Computed values

Q: What does PBEsol give for Si: the Si(001) surface with 1 C, 1 Si, 1 Sn and 2 H added, structure 5c55b4?
A: The energy relative to the initial configuration is -0.14 eV.

Task: estimate the PBEsol result for HfO2: polar orthorhombic HfO2 with 2 H added, in charge state +2, structure a3070e.
Answer: energy relative to the initial configuration -0.34 eV

Q: What does PBEsol give for TiN: the TiN(001) surface with 1 N and 4 O added, structure 45e0b8?
A: The energy relative to the initial configuration is 0.39 eV.

Task: estimate the PBEsol result for defective GaN (Δn_F = +1, Δn_Mg = +1, Δn_H = +2, Δn_Ga = −1, Δn_N = −1, q = +1, config. 239588).
Answer: energy relative to the initial configuration -0.12 eV

Q: What does PBEsol give for SiC: 4H-SiC with 1 O added, and 2 C and 1 Si removed, in charge state +2, structure 0a1fff?
A: The energy relative to the initial configuration is -3.00 eV.